Simulation summary

In31Ca15LiGeO64 in R3m was studied in r2SCAN, where its ΔEf equals -2.22 eV per atom. HfPaO4 in P2/c was studied in r2SCAN, where its ΔEf equals -3.76 eV per atom. Within r2SCAN, Sr3NiCu2 in Pnma is found to have a ΔEf of 0.00 eV per atom. Ba4As3 in I-43d was studied in PBEsol, where its ΔEf equals -1.09 eV per atom. Within r2SCAN, cubic V2HfO7 in Pa-3 is found to have a ΔEf of -2.92 eV per atom. Within r²SCAN+rVV10, Al5Ga4Sb9 in I-4m2 is found to have a ΔEf of -0.22 eV per atom. RbCdAs in P63/mmc was studied in r2SCAN, where its ΔEf equals -0.53 eV per atom. TiLi5N3 in Pmm2 (spin-unpolarized) was studied in r2SCAN, where its ΔEf equals -0.89 eV per atom.